Simulation summary

Crystal	Space group	Theory	Particle elongation (Gibbs–Wulff construction)	Flatness of the minimum-surface-energy crystal shape	Area fraction of the dominant facet family in the Wulff shape [%]	Area-averaged γ of the equilibrium crystal shape (ECS) [J/m2]	Formation energy E$_f$ of 5 nm NPs [eV/atom]
lanthanum bismuth selenide (La$_3$Bi$_2$Se)	#164	r2SCAN+rVV10	1	1.01	99	0.649	-1.411